Computed values

With HSE06 on r2SCAN geometries, we obtain for the recoil ejection of Br from the surface of H-terminated Si(111) (initially one H per surface Si) with 2.6 H atoms per nm² replaced by Br (PKA: outermost Br with 1 Br–Si bond to the surface, direction: outward normal, cell: 1.15 nm², temperature: 0 K) (remark: the same calculation in r2SCAN missed its lab check on differences between elements' cohesive energies) an unrelaxed removal energy of neutral Br (all atoms fixed) of 3.62 eV.